Q: What does DFT-HSE06 give for Cu₃ZnCr₄O₁₂ (Im3̄)?
A: The theoretical band gap is 0.00 eV.

Q: What does DFT-HSE06 give for Ca₅GeBi₂ (Pnma)?
A: The theoretical band gap is 0.58 eV.

Q: What does DFT-HSE06 give for Ca₂Au₇Ga (P4̄m2)?
A: The theoretical band gap is 0.00 eV.

Q: What does DFT-HSE06 give for C₃H₃N₃O₂ (P2₁/c)?
A: The theoretical band gap is 3.38 eV.

Q: What does DFT-HSE06 give for Li3Tb2YSe6 (C2/m) (remark: 4f levels left out)?
A: The theoretical band gap is 2.34 eV.

Q: What does DFT-r2SCAN give for SmPd₂Si (Pnma) (remark: 4f levels left out)?
A: The theoretical band gap is 0.00 eV.

Task: estimate the DFT-HSE06 result for K₂NaScAs₂ (Ibam).
Answer: theoretical band gap 1.91 eV

Task: estimate the DFT-HSE06 result for C₁₇H₁₉IN₂O (P1̄).
Answer: theoretical band gap 2.99 eV

Q: What does DFT-r2SCAN give for Mg5HfAu6 (Immm)?
A: The theoretical band gap is 0.00 eV.

Q: What does DFT-HSE06 give for Mo₂O₂(PO₄)(P₂O₇) (Cc)?
A: The theoretical band gap is 1.54 eV.

Q: What does r2SCAN+rVV10 give for K₂HgZn₂Br₆ (P1̄)?
A: The theoretical band gap is 3.69 eV.

Q: What does DFT-HSE06 give for Ca3Pd4Sn2P2 (P-3m1)?
A: The theoretical band gap is 0.00 eV.

Task: estimate the r2SCAN+rVV10 result for CsDySiS₄ (P2₁2₁2₁) (remark: 4f levels left out).
Answer: theoretical band gap 3.26 eV

Q: What does DFT-HSE06 give for K₂Ni₂NpS₄ (C2/m)?
A: The theoretical band gap is 1.70 eV.

Q: What does DFT-HSE06 give for Ce₂PuN₄ (Pbam)?
A: The theoretical band gap is 1.05 eV.

Task: estimate the DFT-HSE06 result for Na₂MnSi₂O₆ (Pnnm).
Answer: theoretical band gap 3.66 eV

Task: estimate the DFT-HSE06 result for Na₃Mn₂HfS₆ (C2/m).
Answer: theoretical band gap 0.00 eV

Experiment gives SrTa2O6 (orthorhombic, Pnma) a band gap of 4.4 eV.
Task: estimate the DFT-HSE06 result for strontium metatantalate (C2/m).
Answer: theoretical band gap 5.80 eV

Task: estimate the DFT-r2SCAN result for Fe₂Co₃Pt (P1̄).
Answer: theoretical band gap 0.00 eV

Q: What does DFT-r2SCAN give for Sr₂Pt₂In₃ (C2/m)?
A: The theoretical band gap is 0.00 eV.

Q: What does DFT-HSE06 give for SrTeO4 (C2/c)?
A: The theoretical band gap is 3.41 eV.

Q: What does DFT-HSE06 give for KMnSbI₆ (P312)?
A: The theoretical band gap is 3.04 eV.

Task: estimate the DFT-HSE06 result for B₆C (R3̄m).
Answer: theoretical band gap 0.13 eV

Q: What does DFT-r2SCAN give for SrCdB₂O₅ (C2/c)?
A: The theoretical band gap is 3.99 eV.